Simulation summary

Ru [No. 194], Cl-H complex (off-center substitutional Cl at the Ru site, interstitial H), 96-site supercell, 3.47 Å apart, sharing no host neighbours, Cl beside 3 Ru, H beside 6 Ru | r2SCAN | minimum H-Ru distance 1.91 Å